Calculated properties

[GGA-PBEsol] pseudomorphic Nb on Ag(110) (remark: the same calculation in r2SCAN+rVV10 missed its lab check on wetting): film growth energy per atom for ML 1 with unstrained bulk metal as the reference (negative sign = wetting) = 1.97 eV, ΔE per atom for adding monolayer 2 from unstrained bulk metal = -0.20 eV, ΔE per atom for adding monolayer 3 from unstrained bulk metal = 0.03 eV, Δγ for the first monolayer, bulk-metal reference = 2.71 J/m2, energy per film atom to move the first monolayer from on top of the substrate to just below its top layer = -0.84 eV
[rev-vdW-DF2] bare (111)-oriented copper surface, ordered monolayer of the phosphonic acid C10H6F17O3P (R-PO(OH)2 → RPO3* + H2, R = 1H,1H,2H,2H-perfluorodecyl), 3.64 molecules per nm², 2 per cell (remark: not checked against measurements): per-molecule reaction energy ΔE_r (from the uncoated surface and gaseous reactant, ΔE_r < 0 favorable) = -1.26 eV, ΔE_rxn per unit area (vs uncoated surface + gas, negative if exothermic) = -4.6 eV/nm², bare-substrate work function = 5.05 eV